Calculated properties

wurtzite GaN in P63mc, Mn on Ga's site next to a vacancy of Ga, charge +2, spin 5/2, about Cs symmetry, nucleus: Ga with 4 N at 1.93 to 1.95 Å, 6.11 Å from the atom with the most spin, mean of 2 alike by r2SCAN on HSE06 geometries (remark: a state with opposed spins is lower; the ground state is unsure; the isotropic part lacks core polarization; in a test radical the isotropic part was over 25% off the all-electron value) → Fermi contact term for ⁶⁹Ga -21.1 MHz, ⁶⁹Ga anisotropic hyperfine parameter b (A∥ = a + 2b) -0.18 MHz
beta-Ga2O3, Br substituting for O (Br_O), charge +2, spin 1/2, on the O site with 3 Ga at a mean 1.91 Å, about C1 symmetry, nucleus: Ga with 6 O at 1.90 to 2.08 Å, 2.08 Å from the atom with the most spin by HSE06 hybrid DFT (remark: this charge is never the stable one; the isotropic part lacks core polarization) → Fermi contact term for ⁶⁹Ga -32.2 MHz, ⁶⁹Ga anisotropic hyperfine parameter b (A∥ = a + 2b) -0.64 MHz
cubic GaP, S-vacancy pair (S_P–Vac_Ga), charge 0, spin 1, about C3v symmetry, nucleus: Ga with 4 P at 2.36 to 2.37 Å, 4.63 Å from the atom with the most spin, mean of 3 alike by DD-PBE0 on HSE06 geometries (remark: the isotropic part lacks core polarization) → Fermi contact term for ⁶⁹Ga -4.88 MHz, ⁶⁹Ga anisotropic hyperfine parameter b (A∥ = a + 2b) -0.13 MHz
α-Al2O3 in R-3c, Ga on Al's site next to La on Al's site, charge +2, spin 1, about C1 symmetry, nucleus: Ga with 5 O at 1.82 to 2.13 Å, part of the defect, 2.37 Å from the atom with the most spin by DD-PBE0 on HSE06 geometries (remark: the isotropic part lacks core polarization) → Fermi contact term for ⁶⁹Ga -29.2 MHz, ⁶⁹Ga anisotropic hyperfine parameter b (A∥ = a + 2b) -1.13 MHz
zinc-blende GaAs in F-43m, Ga on As's site next to S on As's site, charge 0, spin 1/2, about C1 symmetry, nucleus: Ga with 1 Ga at 2.38 Å, 2 As at 2.47 to 2.49 Å and 1 S at 2.52 Å, 2.38 Å from the atom with the most spin by HSE06 hybrid DFT (remark: sensitive to the k-mesh; the isotropic part lacks core polarization) → Fermi contact term for ⁶⁹Ga -53.5 MHz, ⁶⁹Ga anisotropic hyperfine parameter b (A∥ = a + 2b) 5.66 MHz